When rhombohedral Pb2ScBiO6 (R-3) (uniaxial strain ∥ [0001]: +1.5%) is calculated with r²SCAN, the CBM effective mass is 0.56 m_e.
When tetragonal CdZn4S3Se2 (I-4m2) is calculated with MGGAC, the CBM effective mass is 0.20 m_e.
We ran r²SCAN on zinc-blende InP (F-43m) (+2.25% shear strain between [001] and [110]) and found that its CBM effective mass is 0.07 m_e. As measured, unstrained InP (F-43m) has an electron mass of 0.08 m_e (300 K).
When cubic Cs2SeI6 (Fm-3m) is calculated with GGA-PBEsol, the CBM effective mass is 0.20 m_e.
When cubic ZrSi5N8 (F-43m) is calculated with GLLB-SC, the CBM effective mass is 0.55 m_e.
We ran r²SCAN on cubic Ca2AlNbO6 (Fm-3m) and found that its CBM effective mass is 0.86 m_e.
When monoclinic XeC2O4F2 (C2/m) (under biaxial strain of -4.5% in the (100) plane, other dimensions fixed) is calculated with r2SCAN+D3(BJ), the CBM effective mass is 1.95 m_e.
We ran DFT-LDA on C10H10Br6IN2P (C2/m) and found that its CBM effective mass is 0.71 m_e.